Computed values

PBEsol gives the (100) surface of NaAlSe2 (I4/mcm) (11.3 Å film) an electron affinity (EA) of 3.67 eV. r²SCAN+D3(BJ) predicts that CdGaSbTe(11-20) (R3m, #160) (8.8 Å film) has an electron affinity (EA) of 3.80 eV. EV93 predicts that CoAs2O6(10-11) (P-31m, #162) (6.1 Å film) (remark: not the ground state) has an electron affinity (EA) of 4.93 eV. r²SCAN+rVV10 gives the (11-20) surface of HgZn2Se2Te (P3m1) (6.3 Å film) an electron affinity (EA) of 4.01 eV. HSE06 predicts that the (11-20) face of potassium gadolinium sulfide KGdS2 (R-3m, #166) (6.1 Å film) has an electron affinity (EA) of 2.20 eV. HISS predicts that the (010) face of potassium copper niobium selenide K2CuNbSe4 (Fddd, #70) (13.4 Å film) has an electron affinity (EA) of 3.03 eV. TASK gives the (001) face of strontium chromium nitride Sr2CrN3 (P-1, #2) (18.1 Å film) an electron affinity (EA) of 1.50 eV. HSE06+D3 predicts that a 2D slab of MgPSe3 (R-3, #148) (2 layers) has an electron affinity (EA) of 3.51 eV. LDA predicts that the (0001) face of bismuth sulfide Bi2S3 (R-3c, #167) (6.2 Å film) has an electron affinity (EA) of 4.01 eV. LDA gives the (11-20) surface of NaGeP (P63mc) (3.6 Å film) an electron affinity (EA) of 2.90 eV. BEEF-vdW predicts that the (010) surface of ZnBi2O4 (C2/m) (8.5 Å film) has an electron affinity (EA) of 3.26 eV. HSE12s gives a sheet of GaAlSe3 an electron affinity (EA) of 4.36 eV. HISS gives the S_Ga^{0} defect (next to 1 Ga, 2 S and 1 Se) in a sheet of Ga2SeS (32-atom cell) (remark: doubtful) an electron affinity (EA) of 4.91 eV. PBEsol gives CaCO3(001) (P-1, #2) (18.7 Å film) an electron affinity (EA) of 1.49 eV. PBEsol+D3(BJ) gives a 2D slab of SiP (R3m, #160) (2 layers) an electron affinity (EA) of 4.62 eV. MS0 predicts that SrCaNI(11-20) (R-3m, #166) (9.6 Å film) has an electron affinity (EA) of 1.98 eV.